First-principles data

When a C atom (bonded to 2 H, C and Al; one of 2 alike) of intact adsorbed AlEt3 on a-Al2O3 with F coverage of 7.2 nm⁻² (areal coverage of 0.90 per square nanometer) is calculated with r2SCAN ΔSCF on r2SCAN+rVV10 geometries (remark: its lab check passed, but had no case like this; one small patch, and a learned potential made the glass; the surface is metastable, as it has a lower form; partly dissociated, with a bond stretched by over 18%; a bond of the surface opens), the C 1s binding energy (referenced to the vacuum level of the adsorbate-free surface, calibrated to one measured line) is 289.61 eV. We ran RPBE ΔSCF on r2SCAN+rVV10 geometries on a C atom (bonded to 3 H and C) of intact adsorbed BuSH on (2×2)-O/Ru(0001) (0.25 ML, hcp hollow) (areal coverage of 0.99 per square nanometer) (remark: its lab check passed, but had no case like this) and found that its C 1s core-electron binding energy (CEBE) from E_F on a scale anchored to one measured line is 284.32 eV. We ran r2SCAN ΔSCF on r2SCAN+rVV10 geometries on a C atom (bonded to 2 H, N and C) of intact adsorbed BuNH2 on Mo(110), with half a layer of O in threefold hollows (2×1) (coverage 0.89 per nm²) (remark: its lab check passed, but had no case like this) and found that its C 1s core-electron binding energy (CEBE) from E_F on a scale anchored to one measured line is 285.89 eV. We ran PBEsol ΔSCF on r2SCAN+rVV10 geometries on a C atom (bonded to 3 H and Si; one of 3 alike) of intact adsorbed SiMe3(NMe2) on bare Al(111) (coverage 0.91 per nm²) (remark: its lab check passed, but had no case like this; the hole is probably overscreened in this small cell) and found that its C 1s core-electron binding energy (CEBE) from E_F on a scale anchored to one measured line is 285.05 eV. We ran HSE06 ΔSCF on r2SCAN+rVV10 geometries on a C atom (in C7H9O2Si; bonded to 3 H and O) of the adsorbed product of the step O-SiPh(OMe)2* + H2O → O-SiPh(OH)(OMe)* + MeOH (earlier: SiPh(OMe)3 binds at O-H and loses OMe as MeOH) on α-cristobalite SiO2(101) slab with single (Q3) silanols at a coverage of 4.9 nm⁻² (areal coverage of 0.61 per square nanometer) (remark: its lab check passed, but had no case like this; the product may have lower forms) and found that its C 1s binding energy (referenced to the vacuum level of the adsorbate-free surface, calibrated to one measured line) is 292.02 eV. When a C atom (bonded to 3 H and C) of intact adsorbed acetic acid on pristine NiAl (110) facet (areal coverage of 1.08 per square nanometer) is calculated with r2SCAN ΔSCF on r2SCAN+rVV10 geometries (remark: its lab check passed, but had no case like this; at best metastable, as a reacted form is lower; the hole is probably overscreened in this small cell; a charge-transfer final state, so the main line may lie higher), the C 1s core-electron binding energy (CEBE) from E_F on a scale anchored to one measured line is 286.43 eV. When a C atom (in C2H6N; bonded to 3 H and N; one of 2 alike) of the adsorbed product of the step SiMe3(NMe2) → SiMe3* + NMe2* on bare MgO(100) (coverage 0.71 per nm²) is calculated with r2SCAN ΔSCF on r2SCAN+rVV10 geometries (remark: its lab check passed, but had no case like this; the product may have lower forms), the C 1s binding energy (referenced to the vacuum level of the adsorbate-free surface, calibrated to one measured line) is 288.93 eV. We ran r2SCAN ΔSCF on r2SCAN+rVV10 geometries on a C atom (bonded to 3 H and Ga; one of 2 alike) of intact adsorbed GaMe3 on bare TiN(100) (coverage 0.86 per nm²) (remark: its lab check passed, but had no case like this; the hole is probably overscreened in this small cell) and found that its C 1s core-electron binding energy (CEBE) from E_F on a scale anchored to one measured line is 284.67 eV. We ran r2SCAN ΔSCF on r2SCAN+rVV10 geometries on a C atom (bonded to 3 H and Si; C-Si 1.87 Å) of intact adsorbed SiMe2(NMe2)2 on pristine AlN (10-10) facet (areal coverage of 1.08 per square nanometer) (remark: its lab check passed, but had no case like this; at best metastable, as a reacted form is lower) and found that its C 1s binding energy (referenced to the vacuum level of the adsorbate-free surface, calibrated to one measured line) is 290.81 eV. We ran r2SCAN ΔSCF on r2SCAN+rVV10 geometries on a C atom (bonded to 3 H and C) of intact adsorbed EtCOOH on NiSi(010) (clean surface, Pnma indexing, b = shortest axis) (areal coverage of 0.89 per square nanometer) (remark: its lab check passed, but had no case like this; the thin slab distorts; the surface is metastable, as it has a lower form; at best metastable, as a reacted form is lower; a bond of the surface opens) and found that its C 1s core-electron binding energy (CEBE) from E_F on a scale anchored to one measured line is 284.41 eV. When a C atom (bonded to 2 F and C, and to O of the surface) of intact adsorbed hexafluorobutadiene on hydroxylated monoclinic HfO2(-111), with 2.3 terminal OH and 2.3 bridging OH per nm² (coverage 0.76 per nm²) is calculated with HSE06 ΔSCF on r2SCAN+rVV10 geometries (remark: its lab check passed, but had no case like this; a bond of the surface opens), the C 1s binding energy (referenced to the vacuum level of the adsorbate-free surface, calibrated to one measured line) is 295.75 eV. When a C atom (in C2H6In; bonded to 3 H and In; one of 2 alike) of reacted InMe3 (split into C2H6In (on O) and CH3 (on Zn)) on hydroxyl-covered wurtzite-type ZnO(0001) bearing 5.6 bridge-bonded OH groups per square nanometer (areal coverage of 0.92 per square nanometer) is calculated with r2SCAN ΔSCF on r2SCAN+rVV10 geometries (remark: its lab check passed, but had no case like this; the slab has an unscreened polarization field; the slab's own field lowers the top's lines by roughly 0.2 eV against the substrate's; other products may be lower), the C 1s binding energy (referenced to the vacuum level of the adsorbate-free surface, calibrated to one measured line) is 286.87 eV. When a C atom (in C2H5S; bonded to 2 H, C and S) of reacted EtSH (split into C2H5S (on Si) and H (on Si)) on pristine p(2×2)-reconstructed Si(100) with buckled dimers (areal coverage of 0.85 per square nanometer) is calculated with HSE06 ΔSCF on r2SCAN+rVV10 geometries (remark: its lab check passed, but had no case like this; other products may be lower), the C 1s binding energy (referenced to the vacuum level of the adsorbate-free surface, calibrated to one measured line) is 290.19 eV. When a C atom (bonded to O, and to 2 Si and Ti of the surface) of intact adsorbed CO on TiSi2(001) (Strukturbericht C54, clean surface) (areal coverage of 0.64 per square nanometer) is calculated with PBEsol ΔSCF on r2SCAN+rVV10 geometries (remark: its lab check passed, but had no case like this; the thin slab distorts; the surface is metastable, as it has a lower form), the C 1s core-electron binding energy (CEBE) from E_F on a scale anchored to one measured line is 284.21 eV. When a C atom (bonded to 2 H and 2 C; one of 2 alike) of gaseous bis(ethylcyclopentadienyl)ruthenium (Ru(EtCp)2) (free molecule) is calculated with RPBE ΔSCF on r2SCAN+rVV10 geometries (remark: its lab check passed, but lacked some of these elements), the C 1s binding energy (referenced to the vacuum level, calibrated to one measured line) is 290.36 eV and the C 1s XPS peak shift in binding energy, referenced to C with 4 bonded H neighbours in CH4 vapour is -0.48 eV. We ran RPBE ΔSCF on r2SCAN+rVV10 geometries on a C atom (bonded to 2 H, C and S) of intact adsorbed EtSH on bare RuAl(110) (coverage 1.00 per nm²) (remark: its lab check passed, but had no case like this; at best metastable, as a reacted form is lower) and found that its C 1s core-electron binding energy (CEBE) from E_F on a scale anchored to one measured line is 285.06 eV.